Simulation summary

scalar-relativistic Hartree-Fock gives the Li + Li system (two neutral atoms in free space) (lowest-energy state found, with respect to the isolated atoms) (remark: not checked against measurements) an interaction energy (1.2 Å apart) of 4.188 eV, an interaction energy (1.3 Å apart) of 3.439 eV, an interaction energy (1.4 Å apart) of 2.849 eV, an interaction energy (1.5 Å apart) of 2.364 eV, an interaction energy (1.6 Å apart) of 1.957 eV and an interaction energy (1.8 Å apart) of 1.209 eV.
scalar-relativistic MP2 predicts that a free pair of neutral oxygen and cadmium atoms (lowest-energy state found, with respect to the isolated atoms) (remark: not checked against measurements) has an interaction energy (1.1 Å apart) of 33.08 eV, an interaction energy (1.2 Å apart) of 19.37 eV, an interaction energy (1.3 Å apart) of 10.63 eV, an interaction energy (1.4 Å apart) of 5.184 eV, an interaction energy (1.5 Å apart) of 1.929 eV and an interaction energy (1.6 Å apart) of 0.073 eV.
scalar-relativistic CCSD(T) predicts that a free pair of neutral calcium and germanium atoms (lowest-energy state found, with respect to the isolated atoms) (remark: not checked against measurements) has an interaction energy (0.2 Å apart) of 11720.8 eV, an interaction energy (0.25 Å apart) of 7143.2 eV, an interaction energy (0.3 Å apart) of 4622.1 eV, an interaction energy (0.35 Å apart) of 3162.7 eV, an interaction energy (0.4 Å apart) of 2267.8 eV and an interaction energy (0.45 Å apart) of 1652.9 eV.
scalar-relativistic PBE0 gives an isolated pair of neutral As and Bi atoms (lowest electronic state found, relative to the separate atoms) (remark: not checked against measurements; lacks spin-orbit coupling, which matters here) an interaction energy (1.1 Å apart) of 150.0 eV, an interaction energy (1.2 Å apart) of 96.53 eV, an interaction energy (1.3 Å apart) of 62.64 eV, an interaction energy (1.4 Å apart) of 40.53 eV, an interaction energy (1.5 Å apart) of 25.77 eV and an interaction energy (1.6 Å apart) of 15.77 eV.
scalar-relativistic CCSD(T) predicts that a free pair of neutral xenon and rhenium atoms (lowest-energy state found, with respect to the isolated atoms) (remark: not checked against measurements) has an interaction energy (1.1 Å apart) of 217.6 eV.
scalar-relativistic PBE0 gives a free pair of neutral cesium and lead atoms (lowest-energy state found, with respect to the isolated atoms) (remark: not checked against measurements; lacks spin-orbit coupling, which matters here) an interaction energy (2 Å apart) of 10.08 eV, an interaction energy (2.2 Å apart) of 4.821 eV, an interaction energy (2.4 Å apart) of 2.111 eV, an interaction energy (2.6 Å apart) of 0.702 eV, an interaction energy (2.8 Å apart) of -0.392 eV and an interaction energy (3 Å apart) of -0.994 eV.
scalar-relativistic PBE0 predicts that a free pair of neutral tin and rhenium atoms (lowest-energy state found, with respect to the isolated atoms) (remark: not checked against measurements) has an interaction energy (0.4 Å apart) of 8234.1 eV, an interaction energy (0.45 Å apart) of 5691.5 eV, an interaction energy (0.5 Å apart) of 4059.4 eV, an interaction energy (0.6 Å apart) of 2217.3 eV, an interaction energy (0.7 Å apart) of 1269.5 eV and an interaction energy (0.8 Å apart) of 745.7 eV.
scalar-relativistic LDA predicts that the Co + Co system (two neutral atoms in free space) (lowest-energy state found, with respect to the isolated atoms) (remark: not checked against measurements) has an interaction energy (0.6 Å apart) of 584.3 eV, an interaction energy (0.7 Å apart) of 318.5 eV, an interaction energy (0.8 Å apart) of 181.6 eV, an interaction energy (0.9 Å apart) of 104.7 eV, an interaction energy (1 Å apart) of 60.01 eV and an interaction energy (1.1 Å apart) of 33.16 eV.
scalar-relativistic r2SCAN gives a free pair of neutral argon and nickel atoms (lowest-energy state found, with respect to the isolated atoms) (remark: not checked against measurements) an interaction energy (0.2 Å apart) of 9516.8 eV, an interaction energy (0.25 Å apart) of 5929.1 eV, an interaction energy (0.3 Å apart) of 3830.1 eV, an interaction energy (0.35 Å apart) of 2564.4 eV, an interaction energy (0.4 Å apart) of 1788.2 eV and an interaction energy (0.45 Å apart) of 1296.6 eV.
scalar-relativistic MP2 gives a free pair of neutral oxygen and argon atoms (lowest-energy state found, with respect to the isolated atoms) (remark: not checked against measurements) an interaction energy (0.1 Å apart) of 10678.7 eV, an interaction energy (0.125 Å apart) of 7503.1 eV, an interaction energy (0.15 Å apart) of 5545.4 eV, an interaction energy (0.2 Å apart) of 3295.0 eV, an interaction energy (0.25 Å apart) of 2081.8 eV and an interaction energy (0.3 Å apart) of 1379.9 eV.
scalar-relativistic MP2 predicts that a free pair of neutral scandium and bismuth atoms (lowest-energy state found, with respect to the isolated atoms) (remark: not checked against measurements; lacks spin-orbit coupling, which matters here) has an interaction energy (1.8 Å apart) of 8.201 eV, an interaction energy (2 Å apart) of 1.991 eV, an interaction energy (2.2 Å apart) of -0.725 eV and an interaction energy (2.4 Å apart) of -1.719 eV.
scalar-relativistic PBE0 predicts that a free pair of neutral chlorine and hafnium atoms (lowest-energy state found, with respect to the isolated atoms) (remark: not checked against measurements; lacks spin-orbit coupling, which matters here) has an interaction energy (1 Å apart) of 129.6 eV, an interaction energy (1.1 Å apart) of 83.86 eV, an interaction energy (1.2 Å apart) of 54.93 eV, an interaction energy (1.3 Å apart) of 34.80 eV, an interaction energy (1.4 Å apart) of 21.36 eV and an interaction energy (1.5 Å apart) of 12.23 eV.
scalar-relativistic LDA gives an isolated pair of neutral Ti and Ge atoms (lowest electronic state found, relative to the separate atoms) (remark: not checked against measurements) an interaction energy (1.2 Å apart) of 38.50 eV, an interaction energy (1.3 Å apart) of 23.67 eV, an interaction energy (1.4 Å apart) of 14.21 eV, an interaction energy (1.5 Å apart) of 8.022 eV, an interaction energy (1.6 Å apart) of 3.759 eV and an interaction energy (1.8 Å apart) of -0.874 eV.
scalar-relativistic ωB97M-V gives a free pair of neutral yttrium and xenon atoms (lowest-energy state found, with respect to the isolated atoms) (remark: not checked against measurements) an interaction energy (3.75 Å apart) of 0.032 eV.
scalar-relativistic r2SCAN gives a free pair of neutral chromium and mercury atoms (lowest-energy state found, with respect to the isolated atoms) (remark: not checked against measurements) an interaction energy (0.3 Å apart) of 10601.7 eV, an interaction energy (0.35 Å apart) of 7054.9 eV, an interaction energy (0.4 Å apart) of 4805.3 eV, an interaction energy (0.45 Å apart) of 3382.9 eV, an interaction energy (0.5 Å apart) of 2451.2 eV and an interaction energy (0.6 Å apart) of 1346.6 eV.
scalar-relativistic PBE0 gives a free pair of neutral hydrogen and calcium atoms (lowest-energy state found, with respect to the isolated atoms) (remark: not checked against measurements) an interaction energy (1.2 Å apart) of 2.673 eV, an interaction energy (1.3 Å apart) of 1.163 eV, an interaction energy (1.4 Å apart) of 0.064 eV and an interaction energy (1.5 Å apart) of -0.719 eV.